compound, system, method, remark, stable charge across the gap of amorphous InGaZn4O7 [e]
interstitial H near the a-HfO2/a-InGaZn4O7 interface, "1.8 Å into the amorphous HfO2 from interface 1, bonded to 1 O at charge +1, bonded to 1 Ga + 1 Zn at charge -1", TASK, one site in one model; shallow levels aren't counted, 1
interstitial H near the a-Al2O3/a-InGaZn4O7 interface, "3.9 Å into the amorphous Al2O3 from interface 1, bonded to 1 O at charge +1, bonded to 2 Al at charge -1", HISS, one site in one model; shallow levels aren't counted, 1